First-principles data

r2SCAN-D4/SMD//B3LYP-D4 run on the aqueous cleavage of the In-N bond of InF2(H2O)-NHIn(OH)2(H2O) (a cluster model of InN) by HF, 3 further explicit waters, etchant at 1 mol/L, a path on which the metal first binds the new group (remark: this method missed its lab check; the metal has fewer neighbors than in many solids, so may react far more easily than its film; the metal may hold too few waters; ωB97M-V's barriers on metals are below measured ones; forms with a further bridge, which can be much lower, were left out) finished: Gibbs free energy barrier at 25 °C (largest rise from the reactants or any preceding minimum) = 70.3 kJ mol⁻¹, log10 of the per-bond transition state theory rate in s⁻¹ at 25 °C in 1 M etchant = 0.5
HSE06 run on wurtzite AlN, Be_Al-Ti_Al associate, lowest formation energy configuration for each q (remark: not checked against measurements) finished: formation energy change ΔE_form at the VBM for defect charge +1 and a -1.5% hydrostatic change in cell volume = 16 meV, formation energy change ΔE_form at the VBM for defect charge +1 and a +1.5% hydrostatic change in cell volume = -21 meV, ΔE_form (-2% biaxial strain, (001) plane, q = +1, E_F at VBM) = -155 meV, ΔE_form (+2% biaxial strain, (001) plane, q = +1, E_F at VBM) = 129 meV, change in defect formation energy at -1% strain under uniaxial stress along [100] for charge state +1, most favorable orientation, Fermi level at the VBM = -32 meV, change in defect formation energy at +1% strain under uniaxial stress along [100] for charge state +1, most favorable orientation, Fermi level at the VBM = 26 meV
PBEsol run on Co (P63/mmc), step along [-12-10] on the (10-10) surface, unreconstructed, terrace ending in a close pair of planes, one layer high, from the vicinal (40-41) surface with terraces 15.8 Å wide, second lowest-energy edge termination in PBEsol, whose least coordinated atom is Co with 6 neighbours (remark: the same calculation in r2SCAN+rVV10 missed its lab check) finished: step energy per repeat unit along the edge = 685 meV, step energy per unit length = 279.1 meV/Å
PBEsol run on SiO2 (amorphous, surface OH: 4.1 nm⁻²), band of the wag of CH2 bonded to two C (mixed with the C-C stretch of CH bonded to two C and Ru; bend of CH bonded to two C and Ru; one mode per cell) at the reacting site before the step O-H* + O-Ru(EtCp)* → (O)2Ru* + EtCpH (earlier: Ru(EtCp)(dmpd) binds at O-H and loses dmpd as Hdmpd; dmpd = 2,4-dimethylpentadienyl), 1.5 nm² surface cell (remark: not checked against measurements; one small patch, and a learned potential made the glass; rough, from few k-points) finished: IR intensity per cell summed over both in-plane directions = 8.4 km/mol
HSE06 on r2SCAN geometries run on amorphous Ga-Zn-O with Ga:Zn = 1:2, Zn atom (bonded to 4 O; 3.39 Å from the defect) at interstitial H (charge -1; as H on metal; nearest metals Zn at 1.7 Å, Ga at 1.7 Å, Zn at 2.7 Å, Zn at 3.0 Å and Zn at 3.1 Å) (remark: such values missed their lab check; a learned potential made the glass; usually not the lowest form at this charge) finished: ⁶⁷Zn NQCC (C_Q) = 23.8 MHz
transition-state theory with Eckart tunneling on ωB97M-V//ωB97X-D3(BJ) run on the gas-phase ligand exchange Sn(CH3)Cl3 + Al(CH3)3 → Sn(CH3)2Cl2 + Al(CH3)2Cl (remark: not checked against measurements; overstated, as the saddle lies below the reactants) finished: log10(k_∞/cm³ molecule⁻¹ s⁻¹) at 100 °C = -16.5, log10(k_∞/cm³ molecule⁻¹ s⁻¹) at 200 °C = -16.3, log10(k_∞/cm³ molecule⁻¹ s⁻¹) at 300 °C = -16.1, log10(k_∞/cm³ molecule⁻¹ s⁻¹) at 400 °C = -15.9
HISS run on indium vacancy with incorporated hydrogen near the interface between amorphous HfO2 and the amorphous In2O3 beneath it, in the amorphous In2O3, 0.8 Å away from interface 1 (remark: one site in one model; a metastable level in HSE06; the same calculation in HSE06 missed its lab check) finished: thermodynamic charge-state transition energy (+1/0) measured from the valence band top of amorphous In2O3 = 1.36 eV, thermodynamic charge-state transition energy (0/-1) measured from the valence band top of amorphous In2O3 = 1.96 eV, thermodynamic charge-state transition energy (-1/-2) measured from the valence band top of amorphous In2O3 = 1.50 eV
r2SCAN+rVV10 run on ZrO2:Nd (Pca2₁, 6.25% cation-site substitution, 1.56% of O sites vacant for charge balance), (001) layer, -2% biaxial strain, one quasi-random Zr30Nd2O63 structure, lowest polarization-inversion path found with no constraint on the path, 32 formula units (remark: not checked against measurements) finished: ferroelectric switching barrier = 27.3 meV per formula unit
RPBE run on C diffusion along the Σ5(310)[001] STGB in fcc Ir (remark: the same calculation in r2SCAN missed its lab check) finished: segregation energy referenced to the solute's lowest-energy site in bulk Ir (negative values favor segregation) = -1.70 eV
r2SCAN run on one chlorine atom introduced into the amorphous TiSi structure, one amorphous cell, energetically most favourable site, Ti 2.40 Å, Ti 2.43 Å, Ti 2.44 Å, Ti 2.51 Å, Ti 2.70 Å nearby, zero-point energy excluded (remark: not checked against measurements; a site's energy may be too low, if the glass itself settled; a most stable site has a host atom moved to another place, and a lower one may have been missed; a learned potential made the glass) finished: solution energy E_s per dissolved atom at the energetically preferred site, from Cl2 gas = -0.45 eV
RPBE on r2SCAN geometries run on Ta5N6 (P6_3/mcm), Mn_i migration (remark: not checked against measurements; a lower path may be missing; may be a little too low, as the path may rely on the cell's periodic images) finished: migration barrier within the (001) plane = 3.61 eV, upper-bound activation energy for migration in three dimensions = 6.07 eV, dissolution energy of Mn at the rate-limiting saddle point (reference: bulk manganese) = 5.77 eV
r2SCAN on r2SCAN+rVV10 geometries run on 2H-MoSe2 (P63/mmc) with Te on 1% of the Se sites (3.2×10²⁰ cm⁻³), bulk layered crystal, periodic array of neutral dopants, at the undoped r2SCAN+rVV10 lattice, no spin-orbit coupling (remark: not checked against measurements) finished: doping-induced valence band edge shift (aligned at the host cores) = 0.001 eV, band-unfolding weight of the VBM state = 100 %, Te character of the VBM = 0.3 %, change in CBM energy due to doping, with the host atom cores as reference = -0.007 eV, fraction of spectral weight preserved at the conduction band edge = 99 %, fraction of the conduction band edge state on tellurium = 0.5 %
HISS run on c-Si, Sb_Si-Si_i associate, net spin moment: 1 μB for charge +2, 0 μB for charge +1 (remark: it has rearranged away from the named sites; the pair isn't bound at some charges; such values missed their lab check) finished: Franck–Condon relaxation energy in charge state +2 after a vertical transition from charge state +1 = 0.22 eV, Huang–Rhys factor S for relaxation in charge state +2 from the geometry of charge state +1 = 11, accepting-mode phonon energy ħΩ for charge state +2, along the +2/+1 configuration coordinate = 21 meV, Franck–Condon relaxation energy in charge state +1 after a vertical transition from charge state +2 = 0.19 eV, Huang–Rhys factor S for relaxation in charge state +1 from the geometry of charge state +2 = 10, accepting-mode phonon energy ħΩ for charge state +1, along the +2/+1 configuration coordinate = 19 meV
r2SCAN run on amorphous InGaZnO_x (In/Ga/Zn molar ratio 1/3/2), O atom (bonded to 1 In, 1 Ga and 1 Zn; 3.76 Å from the defect) at interstitial H (charge +1; as a hydroxyl; nearest metals Ga at 2.4 Å, Zn at 2.6 Å, In at 3.0 Å, Ga at 3.1 Å and Zn at 3.3 Å) (remark: such values missed their lab check; a learned potential made the glass) finished: ¹⁷O NMR quadrupolar coupling parameter C_Q = 5.93 MHz, EFG asymmetry parameter η = 0.45
r2SCAN run on AlSb (F-43m), under [100] uniaxial tensile stress finished: transverse strain perpendicular to the loading direction and to [010] at 15% tensile strain = -3.6 %, transverse strain perpendicular to the loading direction and to [010] at 17.5% tensile strain = -3.9 %, transverse strain perpendicular to the loading direction and to [010] at 20% tensile strain = -4.2 %, transverse strain perpendicular to the loading direction and to [010] at 22.5% tensile strain = -4.5 %, transverse strain perpendicular to the loading direction and to [010] at 25% tensile strain = -4.8 %, transverse strain perpendicular to the loading direction and to [010] at 27.5% tensile strain = -5.1 %
r2SCAN-D4/SMD//B3LYP-D4 run on the aqueous cleavage of the Si-O bond of Si(OH)F2-OH by water (helped by H3PO4), 3 further explicit waters, etchant at 1 mol/L, associative path (remark: this method missed its lab check; in ωB97M-V/SMD it lies below a neighboring minimum, so is no barrier from that side) finished: Gibbs free energy change at 25 °C from the isolated reactants to the third transition state (transfer of hydrogen) = 14.9 kJ mol⁻¹
HSE06 run on interstitial Ga near the interface of amorphous SiO2 on amorphous InGaZnO4 (model 2), 2.3 Å into the amorphous SiO2 from interface 2, bonded to 4 O at charge +3, bonded to 1 O at charge +1 (remark: one site in one model; its depth differs with its charge) finished: net spin moment of the cell at charge +3 = 0.00 μB, nearest-neighbor distance of the Ga atom, to O, charge state +3 = 1.806 angstrom, net atomic charge on the Ga atom from IAO population analysis, charge state +3 = 1.15 e
HSE06 run on 4H-SiC (P63mc), F on C's site next to vanadium (V, which isn't a vacancy) on Si's site, 4H polytype, charge -1, spin 3/2, on the hexagonal site of Si and the quasi-cubic site of C, about Cs symmetry, nucleus: Si with 4 C at 1.84 to 1.91 Å, 3.08 Å from the atom with the most spin, mean of 2 alike (remark: the isotropic part lacks core polarization) finished: isotropic hyperfine interaction with the ²⁹Si nucleus = -13.5 MHz, axial component b of the ²⁹Si hyperfine tensor (A∥ = a + 2b) = -0.39 MHz
r2SCAN+rVV10 run on TiN(111), with a full layer of O in the places of the next N, and H on one O in three, surface O atom (bonded to 3 Ti, and to C of the adsorbate; 0.1 Å above the adsorbate-free surface's top heavy atom) beside intact adsorbed CF2, coverage 1.08 per nm² (remark: an idealized termination; at best metastable, as a reacted form is lower) finished: O-Ti bond length (min) = 2.09 angstrom, largest bonded O–Ti distance = 2.18 angstrom, O–C bond length to the adsorbate = 1.38 angstrom
transition-state theory on rev-vdW-DF2//r2SCAN+rVV10 run on β-ZrF4 (100) surface, ligand transfer F* + SiCl3(CH3) → Cl* + SiFCl2(CH3), which hands Cl to a top Zr atom (originally bonded to 6 F), 1.54 nm² supercell (remark: r2SCAN+rVV10 missed its lab check on barriers) finished: log10 of the reaction rate per free site (s⁻¹) from the gas at 1 Torr and 150 °C = -4.9, log10 of the reaction rate per free site (s⁻¹) from the gas at 1 Torr and 250 °C = -4.0, log10 of the reaction rate per free site (s⁻¹) from the gas at 1 Torr and 350 °C = -3.4, log10 k_ads→TS (s⁻¹) at 150 °C, adsorbed state as reactant = 2.1, log10 k_ads→TS (s⁻¹) at 250 °C, adsorbed state as reactant = 4.0, log10 k_ads→TS (s⁻¹) at 350 °C, adsorbed state as reactant = 5.2
r2SCAN+rVV10 run on F on As's site in free-standing monolayer arsenene (buckled honeycomb) (remark: the same atoms are lower as another defect; such values missed their lab check) finished: (0/1-) charge transition level above the VBM = 1.59 eV, (0/1-) charge transition level below the CBM = 0.33 eV, CTL (0/-1) w.r.t. vacuum = -4.08 eV
PBEsol on HSE06 geometries run on bixbyite In2O3, As_O, charge +2, spin 1/2, about C1 symmetry, nucleus: In with 5 O at 2.08 to 2.22 Å and 1 As at 2.70 Å, 2.7 Å from the atom with the most spin (remark: this charge is never the stable one) finished: C_Q(¹¹⁵In) = 134 MHz, N↑ − N↓ in the atom's Voronoi cell = 0.028 electrons
r2SCAN ΔSCF on r2SCAN+rVV10 geometries run on bare β-Si3N4 (10-10) surface, surface N atom (bonded to 3 Si, and to Zr of the adsorbate; 0.3 Å below the adsorbate-free surface's top heavy atom) beside reacted ZrCl4 (split into Cl2Zr (on N and Si) and 2 × Cl (on Si)), at a coverage of 0.76/nm² (remark: its lab check passed, but had no case like this; other products may be lower) finished: E_B(N 1s) (adsorbate-free surface E_vac = 0, calibrated to one experimental line) = 404.42 eV, nitrogen 1s core-electron binding energy shift (ΔCEBE) from the same level in the substrate = 0.91 eV, initial-state contribution to the N 1s core-level shift relative to the substrate peak = 0.98 eV, core-hole screening contribution to the N 1s BE shift relative to the substrate signal = -0.07 eV
PBEsol run on Fe monomer at a close-packed step on Pt(100) (remark: the same calculation in r2SCAN+rVV10 missed its lab check on barriers) finished: diffusion barrier for hops on the terrace above the step = 1.226 eV, migration barrier along the step bottom, by hopping = 0.863 eV, energy barrier for an adatom at the upper step edge to hop down to the lower terrace = 1.279 eV, saddle-point energy for hopping down the step relative to the terrace-diffusion saddle point = 0.193 eV, activation energy for step descent via the exchange mechanism, starting at the upper edge = 0.850 eV, step-edge (Ehrlich–Schwoebel) barrier for interlayer exchange, descent saddle minus terrace saddle = -0.236 eV